Computed values

CN (Pnnm), -1% [010] uniaxial strain
functional: HSE
longest distance from C to its first shell of neighbours: 1.573 Å
mean transverse strain: 0.163 %

AlB4N5 (R3m)
functional: GGA-PBEsol
transverse speed of sound in a polycrystal: 8.373 km/s
elastic Debye temperature: 1456 K

CaPbTi2O6 (Pmm2)
functional: GGA-PBEsol
elastic Debye temperature: 369.2 K

InGa4N2As3 (R3m)
functional: vdW-DF-cx
remark: doubtful: it includes the strain energy of another functional's geometry
formation energy: -0.01 eV/atom

TiAgAl2 (P4mm)
functional: r²SCAN
elastic Debye temperature: 354.0 K

ordered TlHf0.5Zr0.5S2Cl (Pm)
functional: HSE
remark: doubtful: two programs disagree under PBEsol
β of the conventional cell: 104.6 °

AgZn2GaS4 (I-42m)
functional: GGA-PBEsol
bulk modulus: 76 GPa

Ca2ScO3 (Immm)
functional: rSCAN
density of states within about 0.2 eV of the Fermi level: 0.278 states/eV per atom